Calculated properties

Within r²SCAN, wurtzite ZnO with Cd on 8.33% of the cation sites ((0001) film at 0% biaxial strain, one quasi-random Zn44Cd4O48 cell) (remark: not checked against measurements) is found to have a longitudinal sound velocity v_33^D of 6.23 km/s.
wurtzite ZnO:Na (8.33% of cation sites) with compensating O vacancies (4.17% of O sites) (stress-free, one quasi-random Zn44Na4O46 cell) was studied in r²SCAN (remark: not checked against measurements), where its longitudinal sound velocity v_33^D equals 6.02 km/s.
wurtzite GaN with Cr on 8.33% of the cation sites (stress-free, one quasi-random Ga44Cr4N48 cell) was studied in r2SCAN+rVV10 (remark: not checked against measurements; the gap is narrow, which makes responses unsure), where its longitudinal sound velocity v_33^D equals 7.99 km/s.
Be-Ti co-doped wurtzite AlN with 4.17% Be and 4.17% Ti on the cation sites (stress-free, one quasi-random Al44Be2Ti2N48 cell) was studied in GGA-PBEsol, where its longitudinal sound velocity v_33^D equals 10.50 km/s.
Ca-doped wurtzite ZnS with Ca on 25% of cation sites (stress-free, one quasi-random Zn36Ca12S48 cell) was studied in LDA (remark: not checked against measurements), where its longitudinal sound velocity v_33^D equals 4.90 km/s.
Within GGA-PBEsol, Ca-Si co-doped wurtzite GaN with 8.33% Ca and 8.33% Si on the cation sites ((0001) film at 0% biaxial strain, one quasi-random Ga40Ca4Si4N48 cell) (remark: not checked against measurements) is found to have a longitudinal sound velocity v_33^D of 7.70 km/s.
wurtzite GaN with Ca on 4.17% of the cation sites and Ge on 4.17% of the cation sites (stress-free, one quasi-random Ga44Ca2Ge2N48 cell) was studied in GGA-PBEsol (remark: not checked against measurements), where its longitudinal sound velocity v_33^D equals 7.76 km/s.
Within HSE06, anion-substituted WZ ZnO ([S] = 8.33% of anions) (stress-free, Zn48O44S4 cell) (remark: not checked against measurements) is found to have a longitudinal sound velocity v_33^D of 6.41 km/s.